{"formula": "monoclinic CaOCl", "sg": "No. 12", "case": "sheet, layer number N = 1", "xc": "HSE06+D3", "⟨dNN⟩ [angstrom]": 2.197, "out-of-plane distance between the outermost atoms [angstrom]": 5.773, "lattice parameter a [angstrom]": 4.336, "cell parameter along the b axis [angstrom]": 6.248}
{"formula": "VIr8", "case": "(110) film, roughly 11 Å in thickness, a {100} face of the cubic parent, outermost iridium substituted with copper", "xc": "HSE06", "computed VBM–CBM gap [eV]": 0.00}